Calculated properties

Within binary-encounter-Bethe (BEB) theory on Hartree-Fock orbitals with an ωB97M-V threshold, gaseous Ru(PhEt)(C4H6) (name: (butadiene)(ethylbenzene)ruthenium) (remark: not checked against measurements; Hartree-Fock's electronic state may differ from DFT's) is found to have a total electron-impact ionization cross section at 50 eV of 31.7 Å², a total electron-impact ionization cross section at 70 eV of 33.5 Å², a total electron-impact ionization cross section at 100 eV of 32.7 Å², a total electron-impact ionization cross section at 200 eV of 26.0 Å², a total electron-impact ionization cross section at 500 eV of 15.3 Å² and a total electron-impact ionization cross section at 1000 eV of 9.27 Å². Within binary-encounter-Bethe (BEB) theory on Hartree-Fock orbitals with an ωB97M-V threshold, gaseous CoCp(CO)(PH3) (name: carbonyl(cyclopentadienyl)(phosphine)cobalt) (remark: not checked against measurements; its ionization threshold is unsure; Hartree-Fock's electronic state may differ from DFT's) is found to have a total electron-impact ionization cross section at 50 eV of 18.6 Å², a total electron-impact ionization cross section at 70 eV of 20.2 Å², a total electron-impact ionization cross section at 100 eV of 20.2 Å², a total electron-impact ionization cross section at 200 eV of 16.8 Å², a total electron-impact ionization cross section at 500 eV of 10.4 Å² and a total electron-impact ionization cross section at 1000 eV of 6.43 Å². Within binary-encounter-Bethe (BEB) theory on Hartree-Fock orbitals with an ωB97M-V threshold, gaseous Ge(NMe2)3 (name: tris(dimethylamido)germanium) (remark: not checked against measurements) is found to have a total electron-impact ionization cross section at 50 eV of 24.9 Å², a total electron-impact ionization cross section at 70 eV of 26.5 Å², a total electron-impact ionization cross section at 100 eV of 25.8 Å², a total electron-impact ionization cross section at 200 eV of 20.4 Å², a total electron-impact ionization cross section at 500 eV of 12.0 Å² and a total electron-impact ionization cross section at 1000 eV of 7.24 Å². Within binary-encounter-Bethe (BEB) theory on Hartree-Fock orbitals with an ωB97M-V threshold, gaseous MnCp(NH2) (name: amido(cyclopentadienyl)manganese) (remark: not checked against measurements; Hartree-Fock's electronic state may differ from DFT's) is found to have a total electron-impact ionization cross section at 50 eV of 15.6 Å², a total electron-impact ionization cross section at 70 eV of 16.5 Å², a total electron-impact ionization cross section at 100 eV of 16.3 Å², a total electron-impact ionization cross section at 200 eV of 13.2 Å², a total electron-impact ionization cross section at 500 eV of 7.96 Å² and a total electron-impact ionization cross section at 1000 eV of 4.89 Å². gaseous Ni(CO)2(NCMe) (name: (acetonitrile)dicarbonylnickel) was studied in binary-encounter-Bethe (BEB) theory on Hartree-Fock orbitals with an ωB97M-V threshold (remark: not checked against measurements; its ionization threshold is unsure; Hartree-Fock's electronic state may differ from DFT's), where its total electron-impact ionization cross section at 50 eV equals 12.2 Å², its total electron-impact ionization cross section at 70 eV equals 13.9 Å², its total electron-impact ionization cross section at 100 eV equals 14.4 Å², its total electron-impact ionization cross section at 200 eV equals 12.8 Å², its total electron-impact ionization cross section at 500 eV equals 8.34 Å² and its total electron-impact ionization cross section at 1000 eV equals 5.31 Å². gaseous In(NEtMe)3 (name: tris(ethylmethylamido)indium) was studied in binary-encounter-Bethe (BEB) theory on Hartree-Fock orbitals with an ωB97M-V threshold (remark: not checked against measurements), where its total electron-impact ionization cross section at 50 eV equals 32.4 Å², its total electron-impact ionization cross section at 70 eV equals 34.7 Å², its total electron-impact ionization cross section at 100 eV equals 34.1 Å², its total electron-impact ionization cross section at 200 eV equals 27.5 Å², its total electron-impact ionization cross section at 500 eV equals 16.3 Å² and its total electron-impact ionization cross section at 1000 eV equals 9.96 Å². gaseous AlH(nPr) (name: hydrido(propyl)aluminium) was studied in binary-encounter-Bethe (BEB) theory on Hartree-Fock orbitals with an ωB97M-V threshold (remark: not checked against measurements), where its total electron-impact ionization cross section at 50 eV equals 11.9 Å², its total electron-impact ionization cross section at 70 eV equals 12.2 Å², its total electron-impact ionization cross section at 100 eV equals 11.5 Å², its total electron-impact ionization cross section at 200 eV equals 8.75 Å², its total electron-impact ionization cross section at 500 eV equals 4.97 Å² and its total electron-impact ionization cross section at 1000 eV equals 2.97 Å². Within binary-encounter-Bethe (BEB) theory on Hartree-Fock orbitals with an ωB97M-V threshold, gaseous HfMeCl2 (name: dichloro(methyl)hafnium) (remark: not checked against measurements; Hartree-Fock's electronic state may differ from DFT's) is found to have a total electron-impact ionization cross section at 50 eV of 12.9 Å², a total electron-impact ionization cross section at 70 eV of 13.4 Å², a total electron-impact ionization cross section at 100 eV of 12.9 Å², a total electron-impact ionization cross section at 200 eV of 10.0 Å², a total electron-impact ionization cross section at 500 eV of 5.76 Å² and a total electron-impact ionization cross section at 1000 eV of 3.47 Å².